Simulation summary

Rb2PdI5Br (space group I4mm) by r²SCAN+rVV10 → total magnetic moment per atom 0.00 μB per atom